Computed values

## Ru (P6_3/mmc), C-O interstitial pair, 96-site supercell, 2.46 Å apart, sharing 2 host neighbours, C beside 6 Ru, O beside 4 Ru
PBEsol on rescaled r2SCAN geometries results
remark: not checked against measurements; may not be converged with the cell's size
binding energy (positive for attraction): -0.268 eV

## intermediate 2 of the H3O⁺-assisted Si-O bond cleavage of Si(OSiH3)2(OH)-OH, a cluster model of SiO2, by H3PO4 in water, 3 further explicit waters, etchant at 1 mol/L, its parts already together, associative path; at this point: adduct
ωB97M-V/SMD//B3LYP-D4 results
Wiberg bond index of the Si–O bond to the leaving group: 0.33
IAO partial charge of the central Si: 1.89 e
IAO charge on the leaving O: -0.70 e

## aqueous cleavage of the Al-O bond of Al(OH)2(H2O)-OAl(OH)2(H2O) (a cluster model of Al2O3) by oxalic acid, 3 further explicit waters, etchant at 1 mol/L, a path on which the metal first binds the new group
PBE0-D3(BJ)/SMD//B3LYP-D4 results
remark: this method missed its lab check; includes the metal's uptake of water; the metal may hold too few waters; forms with a further bridge, which can be much lower, were left out
ΔG of the reactant complex vs. separated reactants (25 °C): -48.9 kJ/mol
relative Gibbs energy of TS1 (Al-O formation, 25 °C, separated reactants taken as zero): -9.4 kJ/mol
free energy of intermediate 1 (bond not yet cleaved, new ligand other than water bound to the metal) at 25 °C with respect to the separated reactants: -53.0 kJ/mol
Gibbs free energy of TS2 (Al–O bond formation) relative to the separated reactants at 25 °C: -30.9 kJ/mol

## pristine Mo(110) slab, band of the antisymmetric C-H stretch of CH3 bonded to three Mo (the lower in wavenumber of 2 such; one mode per cell) at the reacting site after the step NMe2* → NMe* + CH3* (earlier: NMe2 is adsorbed alone), 1.1 nm² cell
rev-vdW-DF2 results
remark: such values missed their lab check in r2SCAN+rVV10; the product may have lower forms
ν̃_harm: 2683 cm^-1

## Al3Zr (I4/mmm), freestanding 0.42-nm-thick (110)-oriented thin film, D023 structure, 3 atomic layers, both faces Al-terminated
r2SCAN meta-GGA results
remark: partly reconstructed from the ideal cut
DOS at EF: 0.372 states/(eV atom)

## α-quartz SiO2 (P3221), Te on O's site, charge +1, spin 1/2, about C1 symmetry, nucleus: Te with 2 Si at 2.45 to 2.47 Å, part of the defect and with the most spin
DD-PBE0 on HSE06 geometries results
remark: the isotropic part lacks core polarization
isotropic ¹²⁵Te hyperfine coupling a: 342 MHz
anisotropic ¹²⁵Te hyperfine constant b (A∥ = a + 2b): -1061 MHz

## reaction of MoOCl3I with HI to form MoOCl2I2 and HCl in the gas phase
PW6B95-D3(BJ)//ωB97X-D3(BJ) results
remark: the same calculation in ωB97M-V missed its lab check on activation energies
singlet TS enthalpy relative to isolated reactants (T = 298 K): 36.0 kJ/mol

## AlN(10-10) fully covered with Al-NH2 and N-H groups (one NH2 per top Al, one H per top N), C atom (bonded to 3 H and Al; C-Al 2.00 Å; one of 2 alike) of intact adsorbed AlMe3, coverage 1.08 per nm²
HSE06 ΔSCF on r2SCAN+rVV10 geometries results
remark: its lab check passed, but had no case like this
BE(C 1s) relative to E_vac of the surface prior to adsorption (single-line experimental calibration): 287.23 eV

## amorphous In-Ga mixed oxide with a molar In-to-Ga ratio of 1:2, O atom (bonded to 3 In and 1 Ga; 2.53 Å from the defect) at an O vacancy holding one H (charge +1; as H on metal; the missing O was bonded to 1 In and 2 Ga; nearest metals Ga at 1.7 Å, In at 2.2 Å, Ga at 2.4 Å, In at 3.2 Å and Ga at 3.6 Å)
r2SCAN meta-GGA results
remark: not checked against measurements; a learned potential made the glass; without the cell's charged background, about 0.2 eV higher per unit of positive charge; with the core hole its sign may differ
initial-state chemical shift of the O 1s binding energy from its mean in the defect-free film: 0.13 eV
initial-state O 1s core-level shift (CLS) from the same atom's binding energy in the pristine structure: 0.10 eV

## VN (P-6m2), Ag migration by the vacancy mechanism, on N's site, paired with a vacancy of N, rich limits set by the pure elements or spontaneous vacancies, ignoring other compounds
r2SCAN meta-GGA results
remark: this method missed its lab check; an upper bound; diffusion in real samples may be far faster
Ea for diffusion, equilibrium cv, V-rich: 3.58 eV
Ea for diffusion, equilibrium cv, N-rich: 6.29 eV

## otherwise H-covered Si(001)-2×1, reaction F* + H* → HF(g) (recombinative desorption) at facing atoms of two dimer rows (Si-F and Si-H), 2.36 nm² cell
transition-state theory on r2SCAN+rVV10 results
remark: this method missed its lab check on barriers
base-10 logarithm of the rate constant in s⁻¹ for crossing the activation barrier at 400 °C: -11.3
base-10 logarithm of the rate constant in s⁻¹ for crossing the activation barrier at 600 °C: -5.6
base-10 logarithm of the rate constant in s⁻¹ for crossing the activation barrier at 800 °C: -2.1
base-10 logarithm of the rate constant in s⁻¹ for crossing the activation barrier at 1000 °C: 0.4

## monoclinic ZrO2 (P2_1/c), lanthanum–fluorine defect pair (La_Zr–F_O), charge +1, spin 1/2, on the O site with 3 Zr at a mean 2.09 Å, about C1 symmetry, nucleus: La with 6 O at 2.29 to 2.44 Å and 1 F at 2.32 Å, part of the defect, 2.36 Å from the atom with the most spin
HSE06 hybrid DFT results
remark: a lower, rearranged state exists
N↑ − N↓ in the atom's Voronoi cell: 0.024 electrons
PAW-sphere s spin population of the atom: 0.003 electrons
p-projected spin magnetization within the atom's PAW sphere: 0.015 electrons
d-projected spin magnetization within the atom's PAW sphere: 0.004 electrons
f component of the site's PAW-sphere spin magnetisation: 0.003 electrons

## amorphous mixed oxide of indium, gallium and zinc in the atomic proportions 2:3:1, O atom (neighbours Ga at 1.83 Å (which has 4 O), In at 2.07 Å (6 O), In at 2.19 Å (5 O)), defect-free, quenched sample 6
r2SCAN meta-GGA results
remark: not checked against measurements; a learned potential made the glass
initial-state chemical shift of the O 1s binding energy from its mean in the defect-free film: 0.02 eV

## amorphous In-Zn mixed oxide with a molar In-to-Zn ratio of 1:5, O atom (bonded to 2 In and 2 Zn at 2.06 to 2.22 Å), defect-free, quenched sample 5
r2SCAN meta-GGA results
remark: such values missed their lab check; a learned potential made the glass
NQCC C_Q for ¹⁷O: 3.75 MHz
electric-field-gradient (EFG) asymmetry η: 0.43

## rhombohedral LaAlO3 (R-3c), copper on the aluminum site (Cu_Al), net spin 1 μB at charge -1 and 0 μB at charge -2
HISS + one-dimensional multiphonon theory with HSE06 coupling results
remark: such values missed their lab check badly, and real capture can be far faster
electron trapping cross-section at 300 K, direct multiphonon mechanism, trap charge -1 before capture: 5.4e-17 cm²

## amorphous Ga-Zn mixed oxide with a molar Ga-to-Zn ratio of 1:2, O atom (bonded to 1 Ga and 2 Zn; 2.72 Å from the defect) at an O vacancy (charge 0; the missing O was bonded to 3 Ga and 1 Zn; nearest metals Ga at 1.6 Å, Ga at 1.7 Å, Ga at 2.1 Å, Zn at 2.4 Å and Ga at 3.1 Å)
LAK on r2SCAN geometries results
remark: such values missed their lab check; a learned potential made the glass
NQCC C_Q for ¹⁷O: 3.96 MHz

## initially bare W(110), then modified (added H: 1.2 per nm²), recoil ejection of W from the surface, kick along the outward normal to the W atom, which has 10 W-W and 1 W-H bonds to the surface and lies 1.10 Å below the highest atom, 0.85 nm² cell at 0 K
r2SCAN molecular dynamics results
remark: this method missed its lab check on differences between elements' cohesive energies; the free atom's calculated spin isn't the real one's; it probably has to squeeze past another atom; from the kinematics of one elastic head-on hit from behind, so not a sputtering threshold
He ion energy required to give the threshold recoil in a head-on elastic collision: 128 eV
Ne ion energy required to give the threshold recoil in a head-on elastic collision: 30.0 eV
Ar ion energy required to give the threshold recoil in a head-on elastic collision: 18.2 eV
Kr ion energy required to give the threshold recoil in a head-on elastic collision: 12.4 eV
Xe ion energy required to give the threshold recoil in a head-on elastic collision: 11.0 eV
lowest primary electron energy able to impart the threshold recoil: 573 keV

## homogeneous gas-phase addition reaction Ta((CH3)3CN)(N(CH3)2)3 + BCl3 → Ta(BCl2NC(CH3)3)(N(CH3)2)3Cl
ωB97X-D3(BJ) results
remark: a species has a lower, rearranged form
Hirshfeld partial charge on Ta in the reaction product: 0.68 e
Hirshfeld partial charge on B in the reaction product: 0.14 e

## gas-phase protolysis Rh(EtCp)(cod) + N2H4 → Rh(NH2NH)(cod) + EtCpH, EtCpH: 1-ethylcyclopentadiene, cod: 1,5-cyclooctadiene
ωB97M-V//ωB97X-D3(BJ) results
remark: this method missed its lab check on transition metals' reaction enthalpies
enthalpy of reaction at 298 K: 135.6 kJ/mol
reaction Gibbs energy ΔrG at 100 °C and 1 bar: 124.9 kJ/mol
reaction Gibbs energy ΔrG at 200 °C and 1 bar: 121.7 kJ/mol
reaction Gibbs energy ΔrG at 300 °C and 1 bar: 118.5 kJ/mol
reaction Gibbs energy ΔrG at 400 °C and 1 bar: 115.2 kJ/mol

## non-crystalline GeS2, one N2 molecule, at one cell's bottleneck, centred 2.39 Å from the nearest atom of the undisturbed glass, closest contact N to S 2.88 Å
PBE0-D3(BJ) on r2SCAN+rVV10 geometries results
remark: not checked against measurements; a learned potential made the glass; the top is approximate, as no saddle converged
permeation barrier (highest point on the lowest-barrier path through the glass, relative to the free gas): 0.61 eV
diffusion activation energy ED (maximum along the most favourable pathway through the glass, measured from the most stable site): 0.79 eV

## the gas-phase protolysis WO2Cl2 + H2O2 → WO2(OOH)Cl + HCl
transition-state theory with Eckart tunneling on r2SCAN-D4//ωB97X-D3(BJ) results
remark: the same calculation in ωB97M-V missed its lab check on rates
log10 of the bimolecular rate constant in cm³/(molecule·s) at 100 °C (high-pressure limit): -17.7
log10 of the bimolecular rate constant in cm³/(molecule·s) at 200 °C (high-pressure limit): -17.1
log10 of the bimolecular rate constant in cm³/(molecule·s) at 300 °C (high-pressure limit): -16.6
log10 of the bimolecular rate constant in cm³/(molecule·s) at 400 °C (high-pressure limit): -16.3

## gas-phase oxidative addition Cu(hfac) + CH3CH2I → Cu(C2H5)(hfac)I, hfac: hexafluoroacetylacetonate
ωB97X-D3(BJ) results
ΔS‡(298 K, 1 bar) relative to separated reactants on the singlet surface: -173.1 J/(mol K)
zero-point energy correction to the activation enthalpy from separated reactants (singlet pathway): -0.2 kJ/mol

## SiC (P63mc), 6H polytype, in shear on (10-10) along [-12-10], other stresses relaxed
r2SCAN meta-GGA results
true shear stress τ at γ = 1.4%: 2.90 GPa
true shear stress τ at γ = 3.5%: 7.22 GPa
true shear stress τ at γ = 7%: 14.2 GPa
true shear stress τ at γ = 10.5%: 20.6 GPa
true shear stress τ at γ = 14%: 26.2 GPa
true shear stress τ at γ = 17.5%: 31.0 GPa

## PdSi (Pnma), MnP-type structure, axes b < a < c, in shear on (101) along [010], other stresses relaxed
RPBE results
true shear stress τ at γ = 1.4%: 1.02 GPa
true shear stress τ at γ = 3.5%: 2.52 GPa
true shear stress τ at γ = 7%: 4.86 GPa
true shear stress τ at γ = 10.5%: 6.77 GPa
true shear stress τ at γ = 12.2%: 7.55 GPa
true shear stress τ at γ = 14%: 8.20 GPa

## reaction of Nb(CH3)3Cl2 with N2H4 to form Nb(NH2NH)(CH3)3Cl and HCl in the gas phase
PBE0-D3(BJ)//ωB97X-D3(BJ) results
remark: the same calculation in ωB97M-V missed its lab check on transition metals' reaction enthalpies
enthalpy of reaction at 298 K: 10.8 kJ/mol

## Si-H scission in the SiGe cluster model SiH2(GeH3)-H by H2O, assisted by NH3, in water, 3 further explicit waters, etchant at 1 mol/L, associative path
r2SCAN-D4/SMD//B3LYP-D4 results
remark: this method missed its lab check; the change with temperature is unreliable
decadic logarithm of the Eyring–Polanyi rate per bond in s⁻¹ at 80 °C with etchant at 1 mol dm⁻³: -0.2

## β-Si3N4 (P6_3/m), carbon–aluminum defect pair (C_Si–Al_Si), net spin 1 μB at charge -2 and 0 μB at charge -3
r2SCAN meta-GGA results
remark: the pair isn't bound at some charges; such values missed their lab check
free-to-bound emission linewidth at 0 K (hole capture in charge state -3): 0.78 eV

## Cu(100), with half a layer of Cl in fourfold hollows (c(2×2)), recoil ejection of CuCl from the surface, kick along the outward normal to the group CuCl as a whole with ligands that it shared with its neighbours, which has 8 Cu-Cu, 1 Cu-Cl and 3 Cl-Cu bonds to the surface and whose Cu lies 1.66 Å below the highest atom, 1.01 nm² cell at 0 K, one trajectory after a recoil of 6.222 eV
r2SCAN molecular dynamics results
PE gain (t = 134.57 fs): 3.12 eV
PE gain (t = 162.53 fs): 3.47 eV
PE gain (t = 194.78 fs): 3.83 eV
PE gain (t = 236.71 fs): 4.44 eV
PE gain (t = 294.49 fs): 4.62 eV

## antipolar Pbca phase of HfO2 with Sr and Mo substituted on 6.25% and 6.25% of the cation sites, respectively, stress-free, one quasi-random Hf28Sr2Mo2O64 cell
r2SCAN+rVV10 results
ECN of O: 3.3
average first-shell bond length of O: 2.118 angstrom

## Si on C's site near the interface of SiO2 on 4H-SiC(1-100), 0.7 Å into the 4H-SiC from interface 1, at a site bonded to 4 Si
TASK results
remark: one site in one model; one charge is only metastable; includes a wider rearrangement of the stack; the same calculation in HSE06 missed its lab check
Fermi level above the 4H-SiC VBM at which charge states +4 and +3 have equal formation energy: -0.71 eV
Fermi level above the 4H-SiC VBM at which charge states +3 and +2 have equal formation energy: -0.61 eV

## alpha-Al2O3 (R-3c), nitrogen on the oxygen site (N_O), net spin 0 μB at charge +3 and 1 μB at charge +2
DD-r2SCAN results
remark: it has rearranged away from the named sites; a lower electronic state was found; from an extrapolated curve; such barriers missed their lab check, and real ones can be far lower
classical electron-capture energy barrier from the crossing of the configuration-coordinate curves, initial charge +3: 0.77 eV

## surface SiH3CH3 splitting into CH3 and SiH3, all adsorbed, on Ni/Si-terminated NiSi(111) precovered with 1.3 iPr-amd per nm², 1.54 nm² cell, iPr-amd: N,N'-diisopropylacetamidinate
optB88-vdW//rev-vdW-DF2 results
remark: not checked against measurements; an adsorbed state may be short-lived
energy change of the surface reaction, each species adsorbed on its own: -0.82 eV